## CaTiF5 in C2/c, Pb substituting for Ti, 25% Pb
DFT-HSE06 results
calculated largest spacing between adjacent energy levels near the Fermi level: 1.963 eV
calculated HOMO-LUMO gap: 0.047 eV
total magnetization of the cell: 2 μ_B
maximum local spin moment: 0.755 μ_B